First-principles data

compound; space group; method; splitting of the top two valence bands [eV]
triclinic Rb2U3O8(IO3)4; P-1, #2; DFT (r2SCAN); 0.34
weberite Na2MgScF7; -; DFT (r2SCAN); 0.00